{"compound": "a free-standing (001) film of 7 cation layers cut from monoclinic (P21/c) Hf0.5Zr0.5O2", "system": "Hf and Zr in alternate planes, bare", "method": "r2SCAN on r2SCAN+rVV10 geometries", "remark": "not checked against measurements", "γ_surf (mean of both faces) [J m-2]": 1.67, "excess energy over the monoclinic bulk crystal (space group P21/c) [meV per cation]": 397.1, "bulk energy difference ΔE, parent phase minus monoclinic (P21/c) phase [meV per cation]": 0.3, "absolute value of the vacuum-level discontinuity across the film [eV]": 0.11}
{"compound": "a free-standing (001) film of 3 cation layers cut from polar orthorhombic (Pca21) HfO2", "system": "polar axis c, 1×2 cell, with 1 × (O²⁻ added on the positive face and O²⁻ taken off on the negative face) per 52 Å² cell", "method": "PBEsol on r2SCAN+rVV10 geometries", "remark": "not checked against measurements; it may have no barrier to the lower form; only metastable", "γ_surf (mean of both faces) [J m-2]": 1.98, "excess energy over the monoclinic bulk crystal (space group P21/c) [meV per cation]": 1136.7, "surface charge-pair formation energy E_f with respect to the clean film (per pair, negative when favoured) [eV]": -2.163, "vacuum level on the side the polarization points toward minus that on the opposite side [eV]": 0.71}
{"compound": "freestanding (100)-oriented monoclinic ZrO2 (P21/c) thin film with a thickness of 4 cation layers", "system": "without adsorbed species", "method": "one-shot HSE06 on r2SCAN+rVV10 orbitals and geometries", "remark": "not checked against measurements", "γ_surf (mean of both faces) [J m-2]": 1.62, "excess energy over the monoclinic bulk crystal (space group P21/c) [meV per cation]": 699.9}